Calculated properties

TiCoGe in P63/mmc, on the lattice of MnCoGe by DFT-PBEsol => density of electronic states g(E) within roughly 0.2 eV on either side of the Fermi level 0.653 states/eV per atom, maximum site-projected spin moment 0.000 Bohr magnetons
Sr2Au in Pnnm, +2.4% biaxial strain in the (010) plane, other dimensions held by DFT-PBEsol => density of electronic states g(E) within roughly 0.2 eV on either side of the Fermi level 0.586 states/eV per atom, energy relative to the unstrained structure 6.638 meV per atom, avg. in-plane stress (+ = tension) 1.016 GPa
Hf2NbMo3 in R-3m by HSEsol+SOC => density of electronic states g(E) within roughly 0.2 eV on either side of the Fermi level 0.453 states/eV per atom
tetragonal WAl in P4/nmm by OFR2 => density of electronic states g(E) within roughly 0.2 eV on either side of the Fermi level 0.453 states/eV per atom, average v_F 4.709 10⁵ m/s
tetragonal MoNi6In in P4/mmm by DFT (LDA) => density of electronic states g(E) within roughly 0.2 eV on either side of the Fermi level 0.845 states/eV per atom
InAlPSb in R3m by WC => density of electronic states g(E) within roughly 0.2 eV on either side of the Fermi level 0.067 states/eV per atom
cubic NbPt2 in Fd-3m by SG4 => density of electronic states g(E) within roughly 0.2 eV on either side of the Fermi level 1.077 states/eV per atom, G_H 134.1 GPa, VRH Young's modulus 345.4 GPa, single-crystal elastic constant C11 398.8 GPa, single-crystal elastic constant C12 208.4 GPa, single-crystal elastic constant C44 168.6 GPa
trigonal Ru2Ni in P-3m1, +0.8% biaxial strain parallel to (0001) by DFT (LDA) => density of electronic states g(E) within roughly 0.2 eV on either side of the Fermi level 1.419 states/eV per atom, average v_F 3.580 10⁵ m/s